DFT results

The (110) surface plane of LaZnSi (I4_1md, tetragonal) (7.5 Å film) was studied in HISS, where its electron work function equals 3.43 eV. Within DFT-LDA, the (010) surface plane of RhNi3Si2 (Pmc2_1, orthorhombic) (20.7 Å film) is found to have an average DOS within approximately ±0.2 eV of the Fermi level of 0.306 states/eV per atom. Within HSE06 hybrid DFT, the (100) surface plane of IrCuZnGa (I-4m2, tetragonal) (5.7 Å film) (remark: doubtful) is found to have an average DOS within approximately ±0.2 eV of the Fermi level of 0.277 states/eV per atom. Within r2SCAN meta-GGA, the (100) surface of Hf4Rh3Zn (I4/mmm) (11.6 Å film) (remark: doubtful: the cells may differ in a second way, such as a distortion that only some of them made, so their differences needn't come from the stated change) is found to have a z_max − z_min of the slab's atomic positions of 10.16 Å.